DFT (r2SCAN) run on B6 La4 O15 (C2/c, No. 15) finished: shear modulus = 74 GPa, Young's modulus = 193 GPa
DFT-PBEsol run on Be2 Ge2 Nb2 Zr1 (Immm, No. 71) finished: shear modulus = 113 GPa, Young's modulus = 277 GPa
r2SCAN+rVV10 run on Bi3 Sb1 (Im-3m, No. 229) finished: shear modulus = 23 GPa, Young's modulus = 60 GPa
DFT (r2SCAN) run on Ge1 Hf1 Ir4 Sb3 Ti3 (P-43m, No. 215) finished: shear modulus = 56 GPa, Young's modulus = 151 GPa
DFT (r2SCAN) run on MoTcAlB2 (Cmcm) finished: shear modulus = 152 GPa, Young's modulus = 382 GPa
DFT (r2SCAN) run on Mg2NbO2F3 (Imm2) finished: shear modulus = 82 GPa, Young's modulus = 203 GPa
DFT (r2SCAN) run on hcp Au (P63/mmc) finished: shear modulus = 24 GPa, Young's modulus = 69 GPa; vs experiment: Au (Fm-3m): shear modulus = 28.5 GPa (polycrystal, hard drawn); Au (fcc, Fm-3m): Young's modulus = 80 GPa (293 K)
DFT (r2SCAN) run on Al1 Au2 In3 Li4 Mg4 Pt2 (Cmm2, No. 35) finished: shear modulus = 40 GPa, Young's modulus = 103 GPa
r2SCAN+D4 run on As1 Br2 Hf4 N4 (R3m, No. 160) finished: shear modulus = 29 GPa, Young's modulus = 75 GPa
DFT (r2SCAN) run on Be1 O3 Sn1 (Cmcm, No. 63) finished: shear modulus = 72 GPa, Young's modulus = 190 GPa
r2SCAN+U run on Ba3 Mn7 O10 (Pmmm, No. 47) finished: shear modulus = 54 GPa, Young's modulus = 141 GPa
DFT (r2SCAN) run on Ge2 Ir2 Y1 (P4/nmm, No. 129) finished: shear modulus = 53 GPa, Young's modulus = 144 GPa
r2SCAN+rVV10 run on Ba3MgTe2S3 (P63/mcm) finished: shear modulus = 17 GPa, Young's modulus = 44 GPa
DFT-PBEsol run on Li12Al3Si4 (I-43d) finished: shear modulus = 12 GPa, Young's modulus = 32 GPa
DFT (r2SCAN) run on C8 Ge1 Si7 (Pmm2, No. 25) finished: shear modulus = 197 GPa, Young's modulus = 457 GPa
DFT (r2SCAN) run on Ge1 N2 Sr1 (P2_1/c, No. 14) finished: shear modulus = 33 GPa, Young's modulus = 88 GPa
DFT (r2SCAN) run on Co1 Fe2 S3 (Pmmn, No. 59) finished: shear modulus = 18 GPa, Young's modulus = 42 GPa
DFT (r2SCAN) run on B2 Ge1 Re2 Sc3 (I4cm, No. 108) finished: shear modulus = 64 GPa, Young's modulus = 169 GPa
DFT (r2SCAN) run on Al2 Cd1 P4 Si1 (I-42m, No. 121) finished: shear modulus = 47 GPa, Young's modulus = 121 GPa
DFT-PBEsol run on Sc4 Si7 (P-6m2, No. 187) finished: shear modulus = 60 GPa, Young's modulus = 151 GPa
r2SCAN+rVV10 run on Cr1 Cu3 S3 (R-3, No. 148) finished: shear modulus = 42 GPa, Young's modulus = 109 GPa
r2SCAN+rVV10 run on Ge1 O3 Pb1 (R-3, No. 148) finished: shear modulus = 32 GPa, Young's modulus = 79 GPa
DFT (r2SCAN) run on Cu3 Hf2 Na1 O6 (C2/m, No. 12) finished: shear modulus = 40 GPa, Young's modulus = 107 GPa
r2SCAN+rVV10 run on rock salt YTe finished: shear modulus = 26 GPa, Young's modulus = 69 GPa